MS1 gives Pb2CdSTe2(11-20) surface (space group P-3m1) (t_film = 13.0 Å) (remark: doubtful: it includes the strain energy of another functional's geometry) a specific surface energy of 0.18 J/m^2.
PBEsol gives ordered Mg0.4Zn0.6Se(100) surface (space group I-4m2) (t_film = 8.1 Å) a specific surface energy of 0.43 J/m^2.
HSE06 predicts that CaCo2BP(100) surface (space group I4mm) (t_film = 5.4 Å) (remark: doubtful: it includes the strain energy of another functional's geometry) has a specific surface energy of 1.99 J/m^2.
PBEsol predicts that the (110) surface of TiAu2Al (space group P4/mmm) (6.5 Å film) has a specific surface energy of 1.31 J/m^2.
PBEsol predicts that BaMgS2(100) surface (space group Pnma) (t_film = 14.3 Å) has a specific surface energy of 0.63 J/m^2.
BEEF-vdW predicts that the (100) surface of CoPt5 (space group Cmmm) (7.7 Å film) (remark: doubtful: it includes the strain energy of another functional's geometry) has a specific surface energy of 1.93 J/m^2.
LDA gives Cd2HgO3(010) surface (space group Imm2) (t_film = 21.7 Å) (remark: doubtful: it includes the strain energy of another functional's geometry) a specific surface energy of 0.88 J/m^2.
WC gives BaAl2Te4(101) surface (space group P4/nbm) (t_film = 13.1 Å) (remark: doubtful: it includes the strain energy of another functional's geometry) a specific surface energy of 0.53 J/m^2.
PBEsol predicts that the (001) surface of CaZnO2 (space group Pnma) (16.0 Å film) has a specific surface energy of 1.22 J/m^2.
HSE06 gives Sc5IrZn4(101) surface (space group P4/mmm) (t_film = 12.8 Å) (remark: doubtful: it includes the strain energy of another functional's geometry) a specific surface energy of 1.59 J/m^2.
r²SCAN+SOC predicts that Ag2Al(010) surface (space group P21/m) (t_film = 10.4 Å) (remark: doubtful: it includes the strain energy of another functional's geometry) has a specific surface energy of 1.05 J/m^2.
PBEsol gives In2Ga2BAs5(11-20) surface (space group R3m) (t_film = 4.0 Å) a specific surface energy of 0.36 J/m^2.
HSE06 gives SrNi2Ga2(001) surface (space group Fddd) (t_film = 9.4 Å) (remark: doubtful: it includes the strain energy of another functional's geometry) a specific surface energy of 1.33 J/m^2.
LDA predicts that the (010) surface of Pb3SnSe4 (space group C2/m) (10.7 Å film) (remark: doubtful: it includes the strain energy of another functional's geometry) has a specific surface energy of 0.58 J/m^2.
r²SCAN+D3(BJ)-ATM gives the (10-10) surface of TaAgS2 (space group P63/mmc) (14.2 Å film) (remark: doubtful: it includes the strain energy of another functional's geometry) a specific surface energy of 1.23 J/m^2.
r²SCAN gives CaGa3Al(100) surface (space group I4mm) (t_film = 8.6 Å) a specific surface energy of 0.76 J/m^2.
HSE03 gives the (010) surface of InAl2As3 (space group Cc) (6.2 Å film) (remark: doubtful: it includes the strain energy of another functional's geometry) a specific surface energy of 0.72 J/m^2.
PBEsol+D3(BJ) gives the (0001) surface of corundum-type In2O3 (space group R-3c) (9.7 Å film) (remark: doubtful: it includes the strain energy of another functional's geometry) a specific surface energy of 1.56 J/m^2.
PBEsol gives La2GaN3(001) surface (space group C2/c) (t_film = 17.8 Å) a specific surface energy of 1.34 J/m^2.
PBEsol predicts that TiTaAl4(010) surface (space group Cmcm) (t_film = 12.2 Å) has a specific surface energy of 1.92 J/m^2.
LDA predicts that the (11-20) surface of InSn2Te3 (space group P-3m1) (8.8 Å film) (remark: doubtful: it includes the strain energy of another functional's geometry) has a specific surface energy of 0.39 J/m^2.
PBEsol predicts that the (001) surface of IrSbP (space group P21/c) (5.8 Å film) has a specific surface energy of 1.37 J/m^2.
PET-OMAD-S (machine-learned potential) gives Ca2RuSi2(001) surface (space group C2/m) (t_film = 8.8 Å) a specific surface energy of 0.93 J/m^2.
HSE06 gives RuRh8(100) surface (space group I4/mmm) (t_film = 16.0 Å) (remark: doubtful: it includes the strain energy of another functional's geometry) a specific surface energy of 2.64 J/m^2.
r²SCAN gives Sc3Zn2Ga(11-20) surface (space group P-3m1) (t_film = 4.7 Å) a specific surface energy of 1.44 J/m^2.
HSE06 predicts that the (010) surface plane of barium orthosilicate (Ba2SiO4) (space group P21/m) (t_film = 8.5 Å) has a specific surface energy of 0.58 J/m^2.
SevenNet-0 (machine-learned potential) gives PtPdTe2Se2(010) surface (space group Pc) (t_film = 6.5 Å) a specific surface energy of 0.07 J/m^2.
PBEsol predicts that Fr2VOF5(100) surface (space group I4mm) (t_film = 6.3 Å) has a specific surface energy of 0.12 J/m^2.
SevenNet-0 (machine-learned potential) gives HfSbTe(100) surface (space group Immm) (t_film = 7.7 Å) a specific surface energy of 0.91 J/m^2.
PBEsol+SOC predicts that NdCuSi(11-20) surface (space group P63/mmc) (t_film = 4.1 Å) has a specific surface energy of 1.43 J/m^2.
HSE06 gives Mg2Au9(001) surface (space group C2/m) (t_film = 18.7 Å) (remark: doubtful: it includes the strain energy of another functional's geometry) a specific surface energy of 1.07 J/m^2.
r²SCAN predicts that VNi6Ge6(10-11) surface (space group P6/mmm) (t_film = 3.8 Å) has a specific surface energy of 1.31 J/m^2.